Computed values

When an oxygen–silicon divacancy (VO–VSi) in zircon (ZrSiO4) (charge -3, spin 1/2, about Cs symmetry, nucleus: Zr with 7 O at 2.00 to 2.36 Å, 3.71 Å from the atom with the most spin) is calculated with r2SCAN on HSE06 geometries (remark: hardly checked against measurements for such a metal; much of the isotropic part may be the PAW potential's error; the isotropic part is numerically unsure by about 3 MHz; the orbital term is left out, and may be large; the isotropic part lacks core polarization; in a test radical the isotropic part was over 25% off the all-electron value), the isotropic ⁹¹Zr hyperfine coupling a is -23.2 MHz.
When an ordered monolayer of the sulfonic acid C8H18O3S (R-SO3H → RSO3* + ½ H2, R = octyl) on pristine (110) facet of Ta (2-molecule cell, 3.72 molecules/nm²) is calculated with optB88-vdW on rev-vdW-DF2 geometries (remark: this kind of calculation missed its lab check; such changes were mostly too negative; noisy by about 0.05 eV; its size may be too small, as electrons may leak into the layer), the change in work function on coating is -3.25 eV.
When the band of the antisymmetric deformation of CH3 bonded to C (8 modes per cell) at the reacting site after the step SiH3(NiPr2) → SiH3* + NiPr2* on pristine Mo(110) slab (cell area 1.1 nm²) is calculated with rev-vdW-DF2 (remark: not checked against measurements; the product may have lower forms), the infrared intensity (per cell, field normal to the surface) is 19 km/mol.
When vacancy-assisted Ge migration in V2AlC (#194) (substitutional on the Al site, paired with V_Al) is calculated with r2SCAN meta-GGA (remark: not checked against measurements; activation energies built on it missed their lab check), the migration barrier (within the (001) plane) is 0.91 eV and the top of the highest hop in which the guest moves (above the lowest guest-vacancy pair) is 0.58 eV.
When the reaction HCl(g) → HCl(surface, split or whole) on GaN (10-10) slab with every top Ga bonded to one NH2 and every top N to one H, plus 6.1 adsorbed HCl per nm² (0.99 nm² surface cell) is calculated with HSE06//r2SCAN+rVV10 (remark: not checked against measurements), the mean reaction energy (from zero up to this coverage) is -1.25 eV and the mean reaction energy (from 4.1 per nm² up to this coverage) is -0.89 eV.
When a Ga atom (bonded to 4 O; 3.00 Å from the defect) at an O vacancy (charge 0; the missing O was bonded to 1 In and 2 Ga; nearest metals In at 1.5 Å, Ga at 1.8 Å, Ga at 2.5 Å, Ga at 3.0 Å and Ga at 3.6 Å) in amorphous oxide of In and Ga in the atomic ratio 1:1 is calculated with HSE06 on r2SCAN geometries (remark: such values missed their lab check; a learned potential made the glass), the quadrupole coupling C_Q of ⁷¹Ga is -6.1 MHz.
When Mn on Ti's site in rutile TiO2 (P42/mnm) (net spin 3 μB at charge 0 and 4 μB at charge -1) is calculated with HISS (remark: depends on the cell's size; the host also self-traps holes; such barriers missed their lab check, and real ones can be far lower), the classical capture barrier from the configuration-coordinate curves (hole capture at charge -1) is 0.06 eV and the Marcus capture barrier (hole capture at charge -1) is 0.05 eV.
When antipolar orthorhombic (Pbca) ZrO2 with N on 3.12% of the anion sites and Cl on 3.12% of the anion sites (relaxed lattice, Zr32O60N2Cl2 simulation cell) is calculated with r2SCAN+rVV10, the effective coordination number of Cl is 3.1 and the mean bond length of Cl is 2.509 Å.
When solid Os(C17H29)(CO)2H (C17H29 has SMILES CC(C)c1c[c-](C(C)C)c(C(C)C)c1C(C)C) (molecular crystal (hypothetical), prototype: Ru analogue, space group: C2/c, f.u. per primitive cell: 4, disorder: approximated by an ordered model) is calculated with r2SCAN-D4//rev-vdW-DF2 (remark: the same calculation in rev-vdW-DF2 missed its lab check on differences between like compounds), the static sublimation energy (no vibrations) is 108.4 kJ/mol, the sublimation enthalpy at 298 K is 103.7 kJ/mol and the D4 dispersion part of the static sublimation energy is 72.5 kJ/mol.
We ran r2SCAN meta-GGA on a Ga DB (As_3 back-bonds) with added F near the HfO2/GaAs(110) interface (0.9 Å into GaAs from interface 2, the lower-side (110) GaAs–HfO2 interface) (remark: one site in one model; the site was built around H, so may be tight; a lower structure may be missing; the passivant also bonds to other atoms; not checked against measurements) and found that its passivation reaction energy (negative if exothermic) exchanging atoms with F2 molecules (Fermi level at mid-gap of GaAs) is -4.33 eV and its passivation reaction energy (negative if exothermic) from HF, releasing 1/2 H2 (Fermi level at mid-gap of GaAs) is -1.52 eV.
When an H atom (of a hydroxyl; nearest O at 0.980 and 2.31 Å; its O has Ga at 1.91 Å (which has 4 O), Zn at 2.06 Å (4 O), Zn at 2.15 Å (4 O)) at interstitial H (charge -1; as a hydroxyl; nearest metals Ga at 2.4 Å, Zn at 2.4 Å, Zn at 2.5 Å, Zn at 2.6 Å and Zn at 2.7 Å) in amorphous Ga-Zn oxide (Ga:Zn = 1:2) is calculated with r2SCAN meta-GGA (remark: such values missed their lab check, which had only other elements; a learned potential made the glass; metals trap two of the electrons, and in HSE06 such forms are almost never as stable as charge +1), the quadrupole coupling C_Q of ²H is 0.255 MHz and the field-gradient asymmetry η is 0.06.
When randomly placed Nb atoms on Ru sites in Ru (P63/mmc) (12.0 per 100 lattice sites, atoms at rest, averaged over directions) is calculated with r2SCAN + Kubo-Greenwood on PBEsol geometries, the residual resistivity is 35.1 μΩ cm and the residual resistivity per defect concentration is 2.9 μΩ cm per % of sites.
When the reaction O(surface) + 2 HBr(g) → 2 Br(surface) + H2O(g) on initially bare rutile-phase SnO2(110) with O replaced by Br (2 Br per O) at an areal density of 3.1 O nm⁻² (1.29 nm² surface cell) is calculated with HSE06//r2SCAN+rVV10 (remark: not checked against measurements; sensitive to the slab's thickness), the mean reaction energy (from zero up to this coverage) is -1.82 eV and the mean reaction energy (from 2.3 per nm² up to this coverage) is -0.96 eV.
We ran HSE06 hybrid DFT on interstitial P (P_i) in zinc-blende InP (#216) (overall spin moment 0 μB when the defect charge is +1, 1 μB when it is 0) (remark: such energies were too low in their lab check) and found that its vertical photoionization energy (electron release from charge 0) is 1.17 eV and its vertical emission energy if radiative (hole capture at charge 0) is 0.18 eV.
We ran optB88-vdW on rev-vdW-DF2 geometries on an ordered monolayer of the carboxylic acid C13H23F3O2 (R-COOH → RCOO* + ½ H2, R = 12,12,12-trifluorododecyl) on pristine (100) face of TiN (2-molecule cell, 3.2 molecules/nm²) (remark: not checked against measurements) and found that its reaction energy per molecule (from the uncoated surface and the gas, negative if favourable) is -3.74 eV.
When the Zn–H complex (Zn_Si–H_i) in diamond cubic Si (minimum-energy configuration at every charge state) is calculated with r2SCAN meta-GGA, the transition level above valence band (0/-1) is 0.12 eV, the pressure coefficient of the transition level's height above the valence band (0/-1) is -5 meV/GPa and the pressure coefficient of the transition level's depth below the conduction band (0/-1) is -13 meV/GPa.
When the reaction SiH4* → SiH3* + H* on Si-terminated PtSi(011) (axes b < a < c) precovered with 3.8 CH2CHCH2 per nm² (1.58 nm² cell) is calculated with harmonic transition-state theory on RPBE//rev-vdW-DF2 (remark: the barrier may be too low, as DFT didn't follow the whole path), the log10 of the backward rate constant in s⁻¹ (300 °C, per site at unit coverages) is -3.7 and the log10 of the reaction probability per collision from the gas (300 °C, if the layer doesn't block it) is -14.9.
When the reaction IrF6* + B* → IrF5* + BF* on Ir(100) is calculated with harmonic transition-state theory on rev-vdW-DF2 (remark: this method missed its lab check on barriers), the log10 of the forward rate constant in s⁻¹ (200 °C, per site at unit coverages) is 5.1, the log10 of the forward rate constant in s⁻¹ (300 °C, per site at unit coverages) is 6.3, the log10 of the forward rate constant in s⁻¹ (400 °C, per site at unit coverages) is 7.2 and the log10 of the backward rate constant in s⁻¹ (300 °C, per site at unit coverages) is -17.1.
When the reaction Si2H6* + Cl* → SiH3SiH2* + HCl* on Si-terminated NbSi2(10-12) precovered with 9.1 Cl per nm² (1.53 nm² cell) is calculated with optB88-vdW//rev-vdW-DF2 (remark: the same calculation in rev-vdW-DF2 missed its lab check on clean surfaces' barriers; the surface itself rearranges; the layer rearranges into a lower form than its reference; the layer rearranges into a higher form than its reference, and a lower one may exist; an adsorbed state may be short-lived; the layer has a lower arrangement that the search missed; the barrier may be too high, as the path starts above the reactants' lowest state; the search may have missed a lower arrangement of the layer; may include a further rebuilding of the surface), the reverse activation barrier from the separately adsorbed products is 0.98 eV.
We ran r2SCAN+rVV10 on one H2O molecule in amorphous phase of GeS2 (at the transition state in the bottleneck of one simulation cell, centered 1.6 Å from the nearest atom of the unperturbed glass, shortest contact H···S 2.27 Å) (remark: a learned potential made the glass; a lower path may be missing) and found that its Bader charge of the molecule is -0.01 e, its longest bond length in the molecule is 0.972 Å, its largest displacement of an atom of the glass is 3.19 Å, its strain energy of the glass is 0.19 eV and its strain energy that stays once the gas is removed is 0.06 eV.
When gaseous TaH2F3 is calculated with ωB97X-D3(BJ), the dipole moment is 0.05 D.
We ran HSE06 hybrid DFT on C in an interstitial position (C_i) in HfO2 (#137) (using elemental reference phases for the atomic chemical potentials) (remark: a lower state may be missing; not checked against measurements) and found that its formation energy with Fermi level at valence band top (charge -2) is 13.42 eV.
We ran DFT (PBEsol) on the band of the C-H stretch of CH2 bonded to two C (the lower in wavenumber of 2 such; one mode per cell) at the reacting site after the step Ru(chd)(CO)3 → Ru(chd)(CO)2* + CO (chd = 1,3-cyclohexadiene) on hydroxylated α-Al2O3(0001) with a bridging OH density of 15.3 nm⁻² (cell area 1.4 nm²) (remark: such values missed their lab check in r2SCAN+rVV10; the product may have lower forms) and found that its harmonic wavenumber is 2925 cm-1.
We ran DD-PBE0 on HSE06 geometries on the F–F complex (FO–FO) in cubic Y2O3 (#206) (spin-1/2 center with charge +1 and roughly C1 symmetry) (remark: this charge is never the stable one) and found that its net spin on all the F atoms is 0.19 electrons, its net spin on all the O atoms is 0.29 electrons and its net spin on all the Y atoms is 0.53 electrons.